DFT results

With PBEsol+DMFT, we obtain for the Ru2ScKO6(1 0 0) surface [#44] (film thickness 5.6 Å) a maximum PM-phase persistent d-shell moment of 1.536 Bohr magnetons and an instantaneous d-shell moment (maximum over sites) of 2.002 Bohr magnetons.
Calculations on In replacing Bi in BiZr2As [#194] (1 of 8 replaced) with r²SCAN yield a DOS within ~0.4 eV of EF of 0.454 states/eV per atom.
Calculations on a neutral Rh vacancy (site 3 of 3) in NiRh5Ta2 [#55] (32-atom simulation cell) with optB86b-vdW yield a DOS within ~0.4 eV of EF of 0.679 states/eV per atom.
Calculations on a neutral S vacancy (site 2 of 6) in Zn5CdS6 [#8] (vs. pure elements, 24 atoms/cell) with MACE-MPA-0 (machine-learned potential) yield an E_form of 3.18 eV.
Calculations on the (110) surface of IrGeP [Pmn21] (10.1 Å film) with GGA-PBEsol yield a γ_surf of 1.46 J m⁻².
Calculations on a neutral Mo-on-Nb antisite (site 2 of 2) in MoNb2TaS8 [#25] (24-atom simulation cell) with r2SCAN+SOC yield a DOS within ~0.4 eV of EF of 0.503 states/eV per atom.
Calculations on the TaCaN2(10-10) surface [#166] (film thickness 5.4 Å) with HSE (remark: doubtful: it includes the strain energy of another functional's geometry) yield a γ_surf of 1.93 J m⁻².
With rev-vdW-DF2, we obtain for the Pd2PtLa2(0 0 1) surface [#71] (film thickness 4.0 Å) (remark: doubtful: it includes the strain energy of another functional's geometry) a γ_surf of 1.67 J m⁻².
Calculations on the GaPt2Mg4Ge(11-20) surface [#187] (film thickness 10.9 Å) with HSE (remark: doubtful: it includes the strain energy of another functional's geometry) yield a γ_surf of 1.19 J m⁻².
With HSE, we obtain for a neutral Ta vacancy in Ta2Ti3Ge3 [#193] (32-atom simulation cell) a DOS within ~0.4 eV of EF of 0.485 states/eV per atom.
Calculations on Bi replacing Ge (site 1 of 2) in YGe2NbO8 [#119] (1 of 6 replaced) with SOGGA (remark: doubtful) yield a total magnetic moment per cell of 0.108 Bohr magnetons and a largest local magnetic moment (spin contribution) of 0.016 Bohr magnetons.
With HISS, we obtain for the Mo3V5(1 1 0) surface [#123] (film thickness 10.7 Å) (remark: doubtful: it includes the strain energy of another functional's geometry) a γ_surf of 2.96 J m⁻².
With DFT-LDA, we obtain for Cd replacing In (site 2 of 4) in AlGaIn4Sb6 [#5] (1 of 12 replaced) a DOS within ~0.4 eV of EF of 0.401 states/eV per atom.
With GGA-PBEsol, we obtain for the (100) surface of Cs2PbCl2Br2 [I4/mmm] (8.4 Å film) a conduction band minimum below the vacuum level of 2.59 eV.
Calculations on a (0001) film of VCo3 (about 14 Å thick, with Ru for the outermost Co) with GGA-PBEsol yield a DOS within ~0.2 eV of EF of 1.191 states/eV per atom.
With vdW-DF2, we obtain for Ag replacing Mg in Au2MgCaBa [#119] (1 of 5 replaced) an energy of substitution of -0.38 eV.
With PET-OMat-S (machine-learned potential), we obtain for In4Au3AgNb4 [#44] an enthalpy of formation of 0.04 eV atom⁻¹.
Calculations on the Al3ZnCo2(1 1 0) surface [#123] (film thickness 8.1 Å) with PET-OMat-S (machine-learned potential) yield a γ_surf of 1.46 J m⁻².
Calculations on a neutral Pt-on-Al antisite (next to 6 Al, 4 Cu and 2 Pt) in Pt3Cu2Al3 [P4mm] (32-atom cell) with r2SCAN+SOC yield a DOS within ~0.4 eV of EF of 0.352 states/eV per atom.
With HSE, we obtain for the TlCNS(0 1 0) surface [#57] (film thickness 13.3 Å) a calculated direct band gap of 3.151 eV.
With r²SCAN, we obtain for TiTaSi2 [#166] a volume of 16.7 Å^3/atom.
Calculations on Ge replacing Al in AlScN2 [#26] (1 of 8 replaced) with r²SCAN (remark: doubtful: it includes the strain energy of another functional's geometry) yield an energy of substitution of 4.07 eV.
Calculations on the In8Ag(1 0 0) surface [#139] (film thickness 19.6 Å) with GGA-PBEsol yield a DOS within ~0.2 eV of EF of 0.411 states/eV per atom.
Calculations on Al replacing Ga in GaRh2CaSi [#107] (1 of 5 replaced) with HSE yield an energy of substitution of -0.15 eV.